Relaxed structures from a DFT study of a free-standing 0.45 nm thick (10-11) film of Ti (P63/mmc); 4 atomic layers, both faces Ti-terminated and cut 0.37 Å above the next layer

They can include metastable forms, forms that only their symmetry keeps from distorting, and reference structures, such as a clean host or a free molecule. Many lattices were held, and may come from another functional.

A film (4 Ti atoms), relaxed in PBEsol:
4
Lattice="2.9357 0 0 1.4679 5.2894 0 0 0 17.6" pbc="T T F"
Ti 2.633 1.895 7.815
Ti 3.329 4.547 7.793
Ti 1.126 0.766 9.692
Ti 1.821 3.418 9.671

A film (4 Ti atoms), relaxed in PBEsol:
4
Lattice="2.9357 0 0 1.4679 5.2894 0 0 0 17.6" pbc="T T F"
Ti 2.936 4.554 7.66
Ti 2.936 1.734 8.025
Ti 1.468 3.555 9.575
Ti 1.468 0.735 9.94

A film (4 Ti atoms), relaxed in r2SCAN:
4
Lattice="2.9357 0 0 1.4679 5.2894 0 0 0 17.6" pbc="T T F"
Ti 2.638 1.898 7.804
Ti 3.34 4.548 7.782
Ti 1.117 0.764 9.702
Ti 1.814 3.417 9.683

A film (4 Ti atoms), relaxed in r2SCAN:
4
Lattice="2.9357 0 0 1.4679 5.2894 0 0 0 17.6" pbc="T T F"
Ti 2.66 1.903 7.747
Ti 3.392 4.549 7.746
Ti 1.064 0.764 9.74
Ti 1.793 3.41 9.738
